PBE0-D3(BJ)/SMD//B3LYP-D4 predicts that the aqueous cleavage of the Si-Ge bond of Si(OSiH3)(GeH3)2-GeH3 (a cluster model of SiGe under its native oxide) by HF (3 added explicit waters, c(etchant) = 1 mol/L, along the associative path) (remark: this method missed its lab check; the change with temperature is unreliable; ωB97M-V's barriers for Ge and SiGe are far above those from measured etch rates) has a log10 k (Eyring, per bond, k in s⁻¹, 80 °C, 1 M etchant) of -1.3.

r2SCAN gives an In atom (with a share of the trapped electrons; neighbours O at 2.12, 2.24, 2.31 and 2.32 Å; nearest metal In at 3.04 Å; 1.41 Å from the defect) at an O vacancy (charge 0; the missing O was bonded to 3 In; nearest metals In at 1.4 Å, In at 2.1 Å, In at 2.4 Å, In at 3.3 Å and In at 3.3 Å) in amorphous In-Zn oxide (In:Zn = 2:1) (remark: not checked against measurements; a learned potential made the glass; with the core hole its sign may differ) an initial-state In 1s core-level binding energy shift relative to the In average in the defect-free film of 0.66 eV and an initial-state In 1s core-level binding energy shift relative to the same atom in the defect-free structure of 0.54 eV.

LDA predicts that Gd–Si co-doped polar o-phase Hf0.5Zr0.5O2 (Pca2_1) with Gd on 6.25% and Si on 3.12% of cation sites, compensated by vacancies on 1.56% of O sites (zero stress, one Zr15Hf14Gd2SiO63 SQS supercell, coherent switching path through the t-phase) (remark: not checked against measurements) has an energy barrier for polarization reversal of 39.4 meV per formula unit, an energy of the polarization-reversed state with respect to the starting state, for a fixed dopant arrangement of 29.4 meV per formula unit and a ferroelectric polarization Ps along c, half of the total reversal 2P_s of 45.8 μC cm⁻².

RPBE-D3//r2SCAN+rVV10 gives aniline adsorbed on amorphous Al2O3 with 7.2 F per nm² (molecular adsorption, coverage 0.90 nm⁻²) (remark: not checked against measurements; one small patch, and a learned potential made the glass; the surface is metastable, as it has a lower form; a bond of the surface opens) an adsorbate binding energy Eb (more negative = stronger binding) of -1.94 eV.

PBEsol predicts that the 180° domain wall on (11-20) in wurtzite GaN (the armchair inversion boundary, at +4% biaxial strain across the polar axis) (remark: not checked against measurements) has a domain-wall energy of 286 mJ/m², an energy barrier for domain-wall motion by one step, per unit area of 229.5 mJ/m² and a polarization difference across the domain wall of 240.2 μC cm⁻².

HISS gives B at an interstitial site in baddeleyite-type hafnium(IV) oxide (spin state with total moment 0 μB for defect charge +1 and 1 μB for defect charge 0) (remark: one charge is never the lowest (negative U); such values missed their lab check) a vertical photoionization energy for electron emission from charge state 0 of 2.47 eV.

PBE0-D3(BJ) predicts that the gas-phase reaction Te(NMe2)2 + NH3 → Te(NH2)(NMe2) + HNMe2 (remark: not checked against measurements) has a molar enthalpy of reaction, Δ_rH_m, at 298 K of 10.5 kJ/mol and a reaction entropy ΔSr (298 K, 1 bar) of 28 J/(mol K).

HISS gives V_O defect in the interface region of a-HfO2 on a-In2O3 (a-In2O3 side, 1.3 Å from interface 1, local coordination 1 Hf + 3 In) (remark: one site in one model; one charge is only metastable; the glass itself may hold the carrier; a nearby site is lower; a lower state of another sort isn't counted; not converged with the cell's size; a lower structure may be missing; the same calculation in HSE06 missed its lab check) an E(+2/0) − EV, with EV of amorphous In2O3 of 3.81 eV.

PBEsol gives polar orthorhombic (Pca21) Hf0.5Zr0.5O2 with Ga on 6.25% of the cation sites and compensating vacancies on 1.56% of the O sites (stress-free, one quasi-random Hf15Zr15Ga2O63 cell, single domain, axis 1 the long one and 3 along the polarization as counted from fluorite) (remark: not checked against measurements) a stiffness coefficient C11 of 328 GPa, a stiffness coefficient C22 of 375 GPa, a stiffness coefficient C33 of 380 GPa, a stiffness coefficient C23 of 129 GPa, a stiffness coefficient C13 of 104 GPa and a stiffness coefficient C12 of 132 GPa.

r2SCAN+rVV10//rev-vdW-DF2 predicts that Si3H8 adsorbed on Si-terminated C54 TiSi2(111) with 8.8 × 10¹⁴ atoms/cm² of predeposited Si (cell cross-section 1.36 nm^2) (remark: the same calculation in rev-vdW-DF2 missed its lab check on clean surfaces; an adsorbed state may be short-lived; it may split as it lands; it binds differently on the clean surface) has a ΔΔE_ads vs. clean surface (positive = weaker binding) of 0.35 eV.

RPBE + harmonic transition-state theory on rescaled rev-vdW-DF2 geometries and vibrations gives inward hopping of N at the Ru (0001) facet (1.7 N/nm², most stable surface site → most stable subsurface site within the top 2.15 Å) a log10 k (k in s⁻¹) at 200 °C of -17.3, a log10 k (k in s⁻¹) at 300 °C of -12.0 and a log10 k (k in s⁻¹) at 400 °C of -8.3.

r2SCAN on HSE06 geometries predicts that Mn replacing Zn in ZnO (zinc monoxide) (charge +1, spin 2, about Cs symmetry, nucleus: Zn with 4 O at 1.95 to 2.00 Å, 3.32 Å from the atom with the most spin, mean of 2 alike) (remark: the isotropic part lacks core polarization) has an a_iso(⁶⁷Zn) of 2.60 MHz and a b(⁶⁷Zn) (hyperfine convention A∥ = a + 2b) of 0.22 MHz.

r2SCAN predicts that SiC in P63mc (4H polytype, in compression along [10-10], other stresses relaxed) (remark: not checked against measurements) has an ideal strength in compression (first peak of true stress vs. strain) of 77.8 GPa, a nominal compressive strain at the stress maximum of 17.3 % and an ideal strength to Young's modulus ratio of 0.155.

RPBE gives interstitial B at the (110) twin boundary in MnP-type NiSi (one solute atom per 0.68 nm²) (remark: not checked against measurements; the fracture surfaces are metastable) a Rice-Wang change in work of separation per solute atom, solute at its most stable site on either fracture surface (negative if embrittling) of -1.32 eV.

LDA gives a single layer of SnS-type SnS (in a form with the polar displacement turned along the zigzag axis, on the polar form's lattice) (remark: not checked against measurements) a total energy with respect to the polar structure of 0.73 meV per 4-atom cell.

HSE06 on r2SCAN geometries gives a Ga atom (with a share of the trapped electrons; neighbours O at 1.88, 1.93 and 1.95 Å; nearest metal Zn at 2.55 Å; 1.63 Å from the defect) at an O vacancy (charge 0; the missing O was bonded to 1 In, 1 Ga and 2 Zn; nearest metals Ga at 1.6 Å, Zn at 1.8 Å, In at 2.2 Å, Zn at 2.6 Å and Ga at 3.5 Å) in a-InGaZnO4 at a low density of 5.53 g/cm³ (remark: such values missed their lab check; a learned potential made the glass) a gallium-71 quadrupolar coupling C_Q of -26.5 MHz and an asymmetry parameter η of the electric field gradient tensor of 0.68.

rev-vdW-DF2 predicts that decomposition of adsorbed Co(CO)4 to adsorbed Co(CO)3 and adsorbed CO on Al/Co-terminated CoAl(110) (remark: this method missed its lab check; it probably has a faster way to split; no saddle, as the path falls straight to the products) has a forward barrier on the proposed reaction coordinate, measured from the adsorbed reactant of 0.10 eV and a barrier along the proposed path, relative to the gas-phase reactant of -3.80 eV.

r2SCAN+rVV10 gives the Mo(110)/P21/c-HfO2(001)/Mo(110) heterostructure in short circuit (8 cation planes thick, clamped to the polar phase's lattice, twofold axis a along the polar phase's long axis, bcc Mo strained to fit the film, abrupt single-domain model, at the narrower of its two interfaces) (remark: not checked against measurements) an interfacial O–Mo contact density (O in the film, Mo in the electrode) of 12.7 per nm², a shortest O(film)–Mo(electrode) distance of 2.09 angstrom, a mean interfacial bond length between film O and electrode Mo of 2.22 angstrom, an interfacial Hf–Mo contact density (Hf in the film, Mo in the electrode) of 25.5 per nm², a shortest Hf(film)–Mo(electrode) distance of 2.81 angstrom and a mean interfacial bond length between film Hf and electrode Mo of 3.36 angstrom.

r2SCAN-D4//ωB97X-D3(BJ) predicts that the gas-phase dissociative ionization e⁻ + WCl2Br2 → WClBr2 + Cl⁺ + 2 e⁻ (remark: not checked against measurements) has a 0 K thermochemical threshold energy of 17.09 eV.

ωB97M-V//ωB97X-D3(BJ) gives the gas-phase dissociative ionization e⁻ + MoCp2Br2 → MoCpBr2 + Cp⁺ + 2 e⁻ (remark: not checked against measurements) a 0 K thermochemical threshold energy of 10.99 eV.

HSE06//r2SCAN+rVV10 gives HCl/Y2O3(111) (bixbyite phase, coverage 4.6 nm⁻², clean starting surface) (1.94 nm^2 surface supercell) (remark: a rebuilt layer, which a real surface needn't reach) a ΔV_vac relative to the unmodified surface, referenced to the bulk-like potential in the slab interior of 0.76 eV.

HSE06 gives Ti replacing Al in AlAs (aluminium arsenide) (defect charge of +1) a direction-independent on-site spring constant k of titanium of 12.4 eV/Å².

r2SCAN+rVV10 gives wurtzite AlN co-doped with Be (25% of cation sites) and Ti (25% of cation sites) (stress-free, Al24Be12Ti12N48 SQS supercell, one configuration) a calculated density of 3.436 g/cm³, an effective polar phonon frequency normal to the c axis of 604 cm⁻¹ and an effective polar phonon frequency along the c axis of 314 cm⁻¹.

PBE0-D3(BJ)//ωB97X-D3(BJ) predicts that gaseous SnCl4(py) (name: tetrachloro(pyridine)tin) (remark: not checked against measurements; DFT may falsely share the charge between the ion's pieces) has an adiabatic IE to a weakly bound cationic complex of fragments of 9.16 eV.

LDA predicts that P21/c ZrO2 (epitaxial constraint: polar phase (001), biaxial strain -1%, orientation chosen by lowest energy for this phase) (remark: not checked against measurements) has a direction-averaged clamped-strain static permittivity of 19.0, an ε⊥ at constant strain (long axis ∥ film normal, twofold axis in the film plane) of 15.8, a one third of the trace of the optical dielectric tensor of 5.33, a smallest principal component of the clamped static dielectric tensor of 15.6, an intermediate principal value of the clamped static dielectric tensor of 20.0 and a largest principal static dielectric constant at fixed strain of 21.3.

RPBE on r2SCAN geometries predicts that [001](010) slip in ZrSi2 (zirconium disilicide) in Cmcm (1.54 Å gap between the atomic planes sheared past each other, b as the long axis and c as the short axis) (remark: not checked against measurements) has an unstable stacking-fault energy, relaxed only along the normal of 1973 mJ/m².

ωB97M-V//ωB97X-D3(BJ) gives the gas-phase dissociation MoO(OMe)⁺ → MoO + OCH3⁺ (rearranged) (remark: not checked against measurements) a reaction energy for dissociation at 0 K of 4.02 eV.

r2SCAN+rVV10//rev-vdW-DF2 gives SiH3I adsorbate on NbSi2(10-12), Si-terminated (remark: the same calculation in rev-vdW-DF2 missed its lab check on binding energies; some starts fell apart, so it may be short-lived) an adsorption Gibbs free energy ΔG_ads(T, p) at T = 200 °C and p = 10 Pa, harmonic approximation of 0.64 eV, an adsorption Gibbs free energy ΔG_ads(T, p) at T = 300 °C and p = 10 Pa, harmonic approximation of 0.86 eV and an adsorption Gibbs free energy ΔG_ads(T, p) at T = 400 °C and p = 10 Pa, harmonic approximation of 1.09 eV.

PBEsol + Landauer transport predicts that the asymmetric 90.0° tilt grain boundary about [110], (-1 1 0)/(0 0 -1) in bcc Mo (remark: the same calculation in r2SCAN missed its lab check) has a RA product of 1.10 fΩ m², an electron reflection coefficient R (mean), (-1 1 0) side incidence of 55.9 %, an electron reflection coefficient R (mean), (0 0 -1) side incidence of 59.2 % and an area-normalised Landauer conductance, G/A of 0.5228 ×10¹⁵ S/m².

ωB97X-D3(BJ) gives gaseous C6H5Cl⁺ (doublet, cation of: chlorobenzene) a minimum Hirshfeld spin population of an individual CH moiety of 0.02 and a max Hirshfeld ρ_spin on one CH group of 0.32.

ωB97M-V without VV10//ωB97X-D3(BJ) predicts that gaseous CoF2(OH) (name: difluoro(hydroxo)cobalt) (remark: not checked against measurements) has a mean electronic polarisability at zero frequency of 5.40 Å^3.

RPBE//rev-vdW-DF2 gives the reaction Al(acac)* → Al* + acac* on Al/Ni-terminated NiAl(110) (acac: acetylacetonate) an intrinsic activation energy of the surface step, from the adsorbed reactant of 2.16 eV.